Computed values

1. tetragonal Co2KGe2 (I4/mmm, #139): r2SCAN, with faces that a learned potential relaxed and DFT didn't E_f (5 nm NP, from slabs relaxed by MLIP, not DFT) 0.151 eV/atom
2. triclinic SnSbF7 (P-1, #2): HSE06 hybrid DFT calculated direct band gap 4.77 eV
3. SrBe11Se12 (P-31m): HSE06 hybrid DFT calculated band gap 0.95 eV
4. tetragonal MoCa7O7 (P4/nmm, #129): r2SCAN meta-GGA formation energy -2.93 eV/atom
5. SrSnNb4O12 (P-1): r2SCAN meta-GGA formation energy -2.83 eV/atom
6. Cs2PrTe2I (P-3m1): r2SCAN+rVV10 crystal density 4.82 g/cc, ΔE vs. competing phases 38 meV/atom
7. triclinic CoMgO3 (P-1, #2): r2SCAN+U maximum magnetic moment on an individual atom 0.93 Bohr magnetons, net magnetization 0.00 T, energy of the lowest non-ferromagnetic order relative to the ferromagnetic state -8 meV per magnetic atom
8. monoclinic Ta3Te2 (C2/m, #12): r2SCAN+rVV10 net spin moment 0.00 Bohr magnetons per atom